DFT results

crystal & symmetry & system & theory & remark & result \\
\hline
monoclinic hafnia & - & substitutional Ti impurity at the Hf site complexed with N at an interstitial site, spin state with total moment 1 μB for defect charge +2 and 0 μB for defect charge +1 & r2SCAN meta-GGA & a lower electronic state was found; such energies were too low in their lab check & vertical emission energy if radiative (electron capture at charge +2) 1.39 eV \\
zinc-blende SiGe & No. 216 & substitutional P impurity at the Ge site complexed with the Si vacancy, ordered alloy, total magnetic moment 2 μB for q = -1 and 1 μB for q = -2 & HSE06 hybrid DFT & the spin is unsure; such energies were too low in their lab check & vertical emission energy if radiative (electron capture at charge -1) 0.08 eV; vertical photoionization energy (electron release from charge -2) 0.40 eV; vertical emission energy if radiative (hole capture at charge -2) 0.69 eV; vertical photoionization energy (hole release from charge -1) 1.01 eV \\